(100) facet of HfF4, reaction Hf* + 4 F* + 4 Hacac(g) → Hf vacancy + Hf(acac)4(g) + 4 HF(g) at a top Hf atom (originally bonded to 6 F), 1.52 nm² cell; HSE06-D3(BJ)//r²SCAN+rVV10 (remark: r2SCAN+rVV10 missed its lab check on which materials etch); overall reaction energy per atom removed: 3.29 eV
fluorinated m-ZrO2(-111) with 18.0 F/nm², reaction Zr* + 4 F* + 3 Hacac(g) → Zr vacancy + ZrF(acac)3(g) + 3 HF(g) at a top Zr atom (originally bonded to already come out onto the surface, 6.4 Å from its site, and has 6 F), in a rebuilt form of the surface, 1.33 nm² cell; RPBE//r²SCAN+rVV10 (remark: r2SCAN+rVV10 missed its lab check on which materials etch; the surface has many rebuilt forms, and lower ones may exist; the surface is metastable, as it has a lower form); overall reaction energy per atom removed: 1.96 eV
AlF3 (bulk) [R-3c], etch reaction AlF3(s) + 2 HCl(g) → AlFCl2(g) + 2 HF(g); HSE06-D3(BJ)//r²SCAN+rVV10 (remark: only r2SCAN+rVV10 has a lab check's verdict); overall reaction energy per atom removed: 3.45 eV
fivefold site on the (100) surface of ScF3, reaction Sc* + 3 F* + 3 SiBr4(g) → Sc vacancy + ScBr3(g) + 3 SiFBr3(g) at a top Sc atom (originally bonded to 5 F), 1.62 nm² cell; HSE06-D3(BJ)//r²SCAN+rVV10 (remark: r2SCAN+rVV10 missed its lab check on which materials etch; the vacancy's form may be peculiar to r2SCAN+rVV10); overall reaction energy per atom removed: 4.71 eV
fluorinated α-Al2O3(0001), with 10.2 F per nm², reaction Al* + 3 F* + 3 HBr(g) → Al vacancy + AlBr3(g) + 3 HF(g) at a top Al atom (originally bonded to 3 F and 3 O), in a rebuilt form of the surface, 1.37 nm² cell; RPBE//r²SCAN+rVV10 (remark: r2SCAN+rVV10 missed its lab check on which materials etch; the starting site has a lower form; the surface has many rebuilt forms, and lower ones may exist); overall reaction energy per atom removed: 3.44 eV
a-HfO2 with 6.7 F/nm², reaction Hf* + 4 F* + H2(g) → Hf vacancy + HfHF3(g) + HF(g) at a top Hf atom (originally bonded to 5 F and 1 O), 1.19 nm² cell; ωB97M-V//r²SCAN+rVV10 (remark: r2SCAN+rVV10 missed its lab check on which materials etch; one patch of a glass that a learned potential made; the surface is metastable, as it has a lower form); overall reaction energy per atom removed: 6.49 eV
CoCl2 (bulk) [R-3m], etch reaction CoCl2(s) + 2 CH4(g) → Co(CH3)2(g) + 2 HCl(g); RPBE//r²SCAN+rVV10 (remark: only r2SCAN+rVV10 has a lab check's verdict); overall reaction energy per atom removed: 4.60 eV
bulk NiCl2 [R-3m], etch reaction NiCl2(s) + 2 N2H4(g) → NiCl2(N2H4)2(g); r²SCAN+rVV10 (remark: another spin state is close in energy); overall reaction energy per atom removed: -0.29 eV